Simulation summary

Crystal, Case, Method, Remark, Result
C on Si's site near the interface of SiO2 on the polar faces of 4H-SiC (model 3), "3.2 Å into the 4H-SiC from interface 1, the Si face, (0001), of 4H-SiC against SiO2, at a site bonded to 4 C", DFT-HSE06, one site in one model, "net spin moment (charge state 0) 0.00 μB; length of the C atom's shortest bond, to C (charge state 0) 1.645 Å; intrinsic atomic orbital (IAO) charge of the C atom (charge state 0) 0.10 e"
a Ge vacancy near the interface of SiO2 on Ge(001), "4.9 Å into the Ge from interface 1, at a site bonded to 4 Ge", DFT-HSE06, one site in one model, "net spin moment (charge state 0) 0.00 μB; shortest distance across the vacancy, Ge-Ge (charge state 0) 3.08 Å"
N on O's site near the interface of amorphous Al2O3 on amorphous InGaZnO4, "1.4 Å into the amorphous Al2O3 from interface 2, at a site bonded to 3 Al", DFT-HSE06, one site in one model, "net spin moment (charge state +2) 1 μB; length of the N atom's shortest bond, to O (charge state +2) 1.390 Å; intrinsic atomic orbital (IAO) charge of the N atom (charge state +2) -0.41 e; largest Hirshfeld spin of one atom, on N (charge state +2) 0.56 μB"
interstitial H near the interface of SiO2 on relaxed Si0.25Ge0.75(001), "distance to interface 2 = 1.2 Å, in a-SiO₂, CN(Ge) = 1 at q = +1, CN(Si) = 1 at q = -1", DFT-HSE06, one site in one model, "net spin moment (charge state +1) 0.00 μB; length of the H atom's shortest bond, to Ge (charge state +1) 1.523 Å; intrinsic atomic orbital (IAO) charge of the H atom (charge state +1) -0.01 e"